Computed values

CuMgIn4S8 [R3m]
functional: HSE
sizes of the largest moments within atomic spheres (Cu): 0.51 μB
sizes of the largest moments within atomic spheres (S): 0.12 μB

Sr2NiRuO6 [Fm-3m, #225]
functional: HSE
sizes of the largest moments within atomic spheres (Ni): 1.76 μB
sizes of the largest moments within atomic spheres (Ru): 1.23 μB
sizes of the largest moments within atomic spheres (O): 0.12 μB

Ca6Tc2N6H [R-3]
functional: HSE
sizes of the largest moments within atomic spheres (Tc): 0.27 μB

Ba3AcIr2O9 [P6_3/mmc, #194]
functional: HSE
sizes of the largest moments within atomic spheres (Ir): 0.61 μB
sizes of the largest moments within atomic spheres (O): 0.12 μB